Calculated properties

According to r²SCAN+rVV10, Co2C (space group No. 58) (uniaxial [100] strain of +2.4%, laterally clamped) has a theoretical bandgap energy of 0.00 eV. At the DFT-HSE06 level, Cu2SiS3 (space group No. 36) (uniaxially strained by +1% along [100]) shows a theoretical bandgap energy of 2.52 eV. Measurements on unstrained Cu2SiS3 (phase not stated) find a band gap of 2.56 eV. According to SCAN, RbAg2Cl3 (space group No. 71) has a theoretical bandgap energy of 1.80 eV. At the DFT-r2SCAN level, Mg7ZnO8 (space group No. 47) shows a theoretical bandgap energy of 4.70 eV.